Simulation summary

B7N6As in R3m
functional: DFT-r2SCAN
calculated bandgap energy: 0.0 eV